| Compound | Symmetry | System | Functional | Remark | Result |
|---|---|---|---|---|---|
| AlAs | - | interstitial Cu (Cuᵢ) | HSE06 + a hydrogenic model with r2SCAN's band mass | a lower state may be missing; less sure for a partly filled d or f shell; this method missed its lab check | (+/0) donor level above the valence band 2.05 eV; (+/0) donor level below the conduction band 0.04 eV |
| a-InGaZnO (In:Ga:Zn = 3:1:2) | - | O atom (bonded to 3 In and 1 Ga at 1.89 to 2.64 Å), melt-quench model no. 5, without defects | HSE06 on r2SCAN geometries | such values missed their lab check; a learned potential made the glass | C_Q (e²qQ/h) of ¹⁷O 3.94 MHz |
| clean Si(001)-2×1 | - | reaction SiH3CH3(g) → SiH2CH3* + H* (dissociative adsorption) at the two atoms of one dimer (bare Ge and bare Ge), 2.36 nm² cell | r2SCAN+rVV10 | - | R(Si-Ge) in the transition-state geometry, new bond 2.75 Å; R(H-Ge) in the transition-state geometry, new bond 1.64 Å; R(Si-H) in the transition-state geometry, bond broken 1.83 Å; lower bound on ν_imag at the transition state 256 cm⁻¹ |
| hydroxylated α-cristobalite SiO₂(101) with 4.9 single silanols per nm² | - | reaction O-HfCl3* + iPrOH → O-HfCl2(OiPr)* + HCl (co-reactant's ligand exchange; following O-H* + HfCl4 → O-HfCl3* + HCl; the grafted Hf is bonded to one O and one OH of the surface), slab model with a 1.63 nm² lateral cell | RPBE//r2SCAN+rVV10 | r2SCAN+rVV10 missed its lab check on barriers | ΔE‡ (from the adsorbed state) 0.76 eV; ΔE‡ measured from the infinitely separated reactants 0.46 eV; barrier for the back reaction of the adsorbed products 0.16 eV; E_a,overall incl. desorption (largest energy increase from any state to a later one) 0.76 eV |
| the gas-phase dissociative ionization e⁻ + CF3SH → CF3⁺ + SH + 2 e⁻ | - | parent molecule: trifluoromethanethiol | PBE0-D3(BJ)//ωB97X-D3(BJ) | not checked against measurements | 0 K thermochemical threshold energy 12.25 eV |
| a-InGaZnO (In:Ga:Zn = 2:1:2) | - | O atom (neighbours Ga at 1.81 Å (which has 4 O), Ga at 1.88 Å (5 O), Zn at 1.93 Å (5 O)), defect-free, melt-quenched sample 3, broadened by 1 eV, energy scale aligned to the experimental peak of ZnO | r2SCAN with half a core hole | such values missed their lab check; a learned potential made the glass | oxygen K-edge photoabsorption onset (defined by σ reaching 0.25 Mb) 532.87 eV; centroid energy of the O K-edge absorption spectrum between 528 and 548 eV 539.65 eV; E_peak (O K-edge XAS, peak 1 of 3) 534.6 eV; energy position of oxygen K-edge XANES peak 2 of 3 540.8 eV; O K-edge XAS peak energy E_peak (3rd of 3) 542.7 eV |
| gas-phase dissociative ionization e⁻ + Al(NEt2) → Al⁺ + NEt2 + 2 e⁻ | - | - | B2GP-PLYP-D3(BJ)//ωB97X-D3(BJ) | not checked against measurements | 0 K thermochemical threshold energy 9.59 eV |
| Cl-terminated Si(100)-(2×1), one Cl per dimer atom | - | etch step (*Si)2SiCl2 + Cl(g) → (*Si)SiCl3 + *Si• (Cl• breaking the Si-Si back bond; once the site has reacted with 1 Cl2), periodic surface cell, 1.18 nm² in area | rev-vdW-DF2//r2SCAN+rVV10 | r2SCAN+rVV10 missed its lab check on barriers; includes the strain of a crowded layer; semilocal DFT tends to lower or remove radicals' barriers; the path was followed in a higher electronic state; the saddle may be that of another motion; without the halogen atom's spin-orbit coupling | relative energy of the transition state, with the separated reactants as zero -0.45 eV |
| pair of neutral Na and Co atoms in vacuum | - | lowest state identified, spin-unrestricted SCF | scalar-relativistic r2SCAN | spin-contaminated, so the true ground state's may differ | difference between the numbers of majority- and minority-spin electrons at 0.3 Å 0.00 |
| CH₂CCH(a) → CHCCH(a) + H(a) on the Al-terminated (100) face of RuAl | - | - | rev-vdW-DF2 | not checked against measurements | reaction energy for separately adsorbed reactants and products 0.60 eV |
| the reaction Ir(acac)3(g) + 9 HCOOH(g) → Ir(s) + 24 CO(g) + 39/2 H2(g) | - | acac: acetylacetonate | rev-vdW-DF2 | this method missed its lab check, putting depositions too far uphill | ΔE_rxn (electronic) 31.05 eV; reaction free energy at 200 °C with each gas at 1 bar 3.25 eV; reaction free energy at 300 °C with each gas at 1 bar -1.44 eV; reaction free energy at 400 °C with each gas at 1 bar -6.15 eV |
| HfO₂ | Pca2₁ | interstitial H next to interstitial H (Hᵢ–Hᵢ), ground-state structure at each charge state q | r2SCAN | the pair may not be bound; not checked against measurements | (2+/0) transition level above the valence band 2.97 eV; dε(+2/0)/dP, referenced to the VBM 5 meV/GPa; pressure dependence of the (+2/0) level depth below E_C, d(E_C − E_T)/dP 6 meV/GPa |
| WC | P-6m2 | structure type WC, shear plane (0001), shear direction [1-100], other σ_ij = 0 | r2SCAN | - | stored elastic energy under 15.6% shear deformation 220.0 meV atom⁻¹; stored elastic energy under 17.5% shear deformation 263.8 meV atom⁻¹; stored elastic energy under 21% shear deformation 337.2 meV atom⁻¹ |
| gaseous Mg(NH2)2 | - | name: diamidomagnesium | ωB97M-V//ωB97X-D3(BJ) | - | Mg 3s weight in the excess-electron MO of the relaxed anion 50 %; N 2s weight in the excess-electron MO of the relaxed anion 6 %; N 2p weight in the excess-electron MO of the relaxed anion 4 %; residual weight of the relaxed anion's extra-electron orbital after projecting out the occupied free-atom shells 39 %; RMS orbital radius of the additional electron in the relaxed negative ion 3.0 Å |
| RhAl | Pm-3m | free-standing (110) nanofilm (thickness 1.05 nm), 5 layers of atoms, upper face decorated with ordered hydrogen adatoms (8 nm⁻²), J ∥ [1-10], T = 300 K | r2SCAN | not checked against measurements | G_ball/W (ΔE_F = -0.2 eV) 6.14 G₀/nm; G_ball/W (ΔE_F = -0.1 eV) 6.01 G₀/nm; G_ball/W (ΔE_F = +0.1 eV) 4.88 G₀/nm; G_ball/W (ΔE_F = +0.2 eV) 5.11 G₀/nm |
| surface reaction Mo(NH₃)Cl(ads) → MoCl(ads) + NH₃(ads) on Mo/N-terminated β-Mo₂N(001) | - | - | harmonic transition-state theory on r2SCAN+rVV10//rev-vdW-DF2 | the same calculation in rev-vdW-DF2 missed its lab check on barriers; the program warned about an electronic state | log10 of the reverse reaction rate per site in s⁻¹ at unit coverages and 300 °C 5.0 |
| gaseous RuHF2 | - | name: difluorohydridoruthenium | ωB97X-D3(BJ) | - | Hirshfeld charge q(Ru) 0.65 e; Hirshfeld charge q(H) -0.04 e; partial charge per F atom (Hirshfeld) -0.30 e; Hirshfeld spin population on the Ru atom 2.61; Hirshfeld spin population on the H atom -0.01; Hirshfeld spin population ρ_spin of each F 0.20 |
| C at the Σ7 (321)[-111] symmetric tilt grain boundary in bcc W | - | interstitial, 1.06 solute atoms per nm² | r2SCAN | - | minimum C-W distance 2.09 Å; net atomic charge of the C solute from Bader analysis -1.52 e; GB expansion along the plane normal, referenced to the clean GB 0.04 Å |
| gaseous AlMe(SH) | - | name: methyl(sulfanyl)aluminium | ωB97M-V without VV10//ωB97X-D3(BJ) | not checked against measurements | orientationally averaged static electronic polarizability 11.2 Å³ |
| O interstitial in amorphous In-Ga-Zn-O (In:Ga:Zn = 1:3:6) | - | at a site where it rests at charge 0 as a peroxide ion, with O bonded to Ga at 1.92 Å, Zn at 2.13 Å, Zn at 2.19 Å, and O bonded to Zn at 2.08 Å, Ga at 2.08 Å | HSE06 (relaxed in HSE06) | a learned potential made the glass; not checked against measurements, and a related check on crystals missed; one site in one model; includes a lasting rearrangement of the glass | (0/2-) transition level above the valence band 1.28 eV |
| Au⁺ + OH⁻ ion-pair channel in electron collisions with gas-phase Au(OH) | - | - | B2GP-PLYP-D3(BJ)//ωB97X-D3(BJ) | not checked against measurements | 0 K thermochemical threshold energy 9.80 eV |
| SiO₂ on InGaZnO₄ (both amorphous, model 2) | - | Si atom (bonded to 3 O at 1.62 to 1.64 Å and 1 Si at 2.49 Å; 1.5 Å from the defect's centre; 4.9 Å into the amorphous SiO2 from the interface) at an O vacancy (charge 0; 4.4 Å into the amorphous SiO2 from the interface) in a stack | r2SCAN ΔSCF on HSE06 geometries | atoms' shifts narrowly missed their lab check; one small model of the interface; the frozen core made Si's shifts 12% too large in test molecules | core-level shift (CLS) of Si 2p from its mean binding energy inside the pristine (defect-free) amorphous SiO₂ -0.73 eV |
| interstitial F at the coincidence interface of tetragonal WSi2(110) with N-terminated TiN(111) | - | one solute atom per 0.71 nm², matched at 4:9 surface cells, rotated by 0.2°, TiN strained by 1.2% and 0.4% | PBEsol | the same calculation in r2SCAN missed its lab check; an idealized interface, with no sites tried inside the TiN | change in Griffith work of interfacial separation per solute atom (Rice-Wang, negative if embrittling), solute on the WSi₂ fracture surface -1.77 eV |
| CH₂C on the (211) surface of rhodium | - | - | RPBE//rev-vdW-DF2 | the same calculation in rev-vdW-DF2 missed its lab check | reaction energy of formation from gaseous CH₄ and gaseous H₂ 2.30 eV |